Task: estimate the PBE result for a neutral vacant Si site in wurtzite Si$_{0.5}$Ge$_{0.5}$ (P6$_3$mc) (Ge-rich environment, 36 atoms per supercell).
Answer: defect formation energy 2.4 eV

Q: What does LDA give for YScInN$_3$(110) surface (I4mm) (4.7 Å thick film)?
A: The calculated band gap is 0.6 eV.

Q: What does LDA give for the (11-20) surface of TaNbCP (P-6m2) (8.1 Å film)?
A: The calculated band gap is 0.0 eV.

Q: What does r2SCAN give for O substituting for N (next to 3 Hf and 3 Zr) in HfZr2CN2 (P3m1) (1 in 8)?
A: The density of states within about 0.4 eV of the Fermi level is 0.272 states/eV per atom.

Q: What does PBE give for hcp Ni(0001) surface (18.4 Å thick film)?
A: The work function is 5.1 eV.
When Ni (phase not stated) is measured, the work function is 5.15 eV (clean surface in vacuum).

Task: estimate the PBE result for Ga$_2$AlNAs$_2$(010) surface (Imm2) (7.7 Å thick film).
Answer: electron affinity 4.3 eV

Task: estimate the PET-OMat-S (machine-learned potential) result for ordered Cd$_{0.5}$Zn$_{0.5}$S$_{0.5}$Se$_{0.5}$ (P3m1).
Answer: volume 25 Å³/atom

Task: estimate the PBEsol result for ordered Mo$_{0.5}$W$_{0.5}$Si$_2$(100) surface (Cmmm) (9.0 Å thick film).
Answer: work function 4.4 eV